First-principles data

## Tb3Pt2Si3 (space group Cmcm)
r2SCAN meta-GGA results
remark: 4f moments left out
magnetization M: 0.00 μB per atom

## Ga26SbN27 (space group Fm-3m)
r2SCANh results
magnetization M: 0.00 μB per atom

## Ga4SnSb2Se (space group I-42m)
r2SCAN+rVV10 results
magnetization M: 0.00 μB per atom

## Lu4AlN3 (space group P63/mmc)
r2SCAN meta-GGA results
magnetization M: 0.00 μB per atom

## LiAlTe2 (space group Pna21)
HSE06 hybrid DFT results
magnetization M: 0.00 μB per atom

## Y2Se3 (space group Ia-3)
HSE06 hybrid DFT results
magnetization M: 0.00 μB per atom

## Ag2InBSe4 (space group I-4)
HSE06 hybrid DFT results
magnetization M: 0.00 μB per atom

## CuSn2 (space group Fm-3m)
r2SCAN meta-GGA results
magnetization M: 0.00 μB per atom

## MgMnTe2 (space group Pna21)
r2SCAN+rVV10 results
magnetization M: 0.00 μB per atom

## ordered Hf0.125Zr0.875N (space group Fm-3m)
r2SCAN meta-GGA results
magnetization M: 0.00 μB per atom

## Ag8Ga7AlSe8S8 (space group P1)
r2SCANh results
magnetization M: 0.00 μB per atom

## CePt2B (space group P6222)
r2SCAN meta-GGA results
remark: the magnetic order is undecided
magnetization M: 0.25 μB per atom

## NaSr2Ga7 (space group C222)
r2SCAN meta-GGA results
magnetization M: 0.00 μB per atom

## Mg4Ag3Sn (space group Im-3m)
r2SCAN meta-GGA results
magnetization M: 0.00 μB per atom

## K2CoO2 (space group P21/c)
r2SCAN+U results
magnetization M: 0.00 μB per atom

## Bi8NiAl7(BO3)16 (space group C2)
r2SCAN meta-GGA results
remark: the magnetic order is undecided
magnetization M: 0.04 μB per atom

## Ca2OTe (space group P4/nmm)
r2SCAN+rVV10 results
magnetization M: 0.00 μB per atom

## Cu2TcCl6 (space group R-3)
r2SCAN+rVV10 results
magnetization M: 0.00 μB per atom

## Pr24Mg7Pt (space group P4/mmm)
r2SCAN meta-GGA results
remark: 4f moments left out
magnetization M: 0.00 μB per atom

## α-Zr5Si4
r2SCAN meta-GGA results
magnetization M: 0.00 μB per atom

## VCr2Si (space group P42/mmc)
r2SCAN meta-GGA results
magnetization M: 0.00 μB per atom

## BeZnSi2P4 (space group C2)
r2SCAN meta-GGA results
magnetization M: 0.00 μB per atom

## ScMoGe (space group I4/mmm)
r2SCAN meta-GGA results
magnetization M: 0.00 μB per atom

## LiSrAl3N4 (space group P-1)
r2SCAN meta-GGA results
magnetization M: 0.00 μB per atom